| compound | case | method | remark | log10 of the forward rate constant in site⁻¹ s⁻¹ at 200 °C and unit coverages | log10 of the forward rate constant in site⁻¹ s⁻¹ at 300 °C and unit coverages | log10 of the forward rate constant in site⁻¹ s⁻¹ at 400 °C and unit coverages |
|---|---|---|---|---|---|---|
| reaction Ru(C2H5)Cp(CO)2* + O* → Ru(C2H4)Cp(CO)2* + OH* on Ru(10-15) precovered with 5.9 O per nm² | surface cell area 1.69 nm² | harmonic transition-state theory on RPBE//rev-vdW-DF2 | the layer rearranges into a higher form than its reference, and a lower one may exist; the search may have missed a lower arrangement of the layer; may be too fast, as any rise to the separated fragments isn't counted | -8.1 | -4.4 | -1.7 |